B3LYP-D4/C-PCM predicts that the intermediate in the aqueous cleavage of the Hf-O bond of Hf(OH)3-OHf(OH)3 (a cluster model of HfO2) by NH2OH (by its O) (3 further explicit waters, etchant at 1 mol/L, a path on which the metal first binds the new group; at this point: with the bond whole and a new group other than water on the metal) has a Hf-O distance (bond to the leaving group) of 2.170 Å.

ωB97X-D3(BJ) predicts that an intermediate of the gas-phase reaction Hf(CH3O)(MeCp)2(CH3) + SiH(NH2)3 → HfH(MeCp)2(CH3) + Si(NH2)3(OCH3) (singlet, with both the old and the new bonds; second reactant: a molecular model of a hydride on nitride; surface modeled: silicon nitride) has a Hf-O distance (bond that the reaction breaks) of 2.16 Å, a Hf-O Mayer bond order (bond that the reaction breaks) of 0.42, a Si-H distance (bond that the reaction breaks) of 1.56 Å, a Si-H Mayer bond order (bond that the reaction breaks) of 0.65, a Hf-H distance (bond that the reaction forms) of 2.03 Å and a Hf-H Mayer bond order (bond that the reaction forms) of 0.33.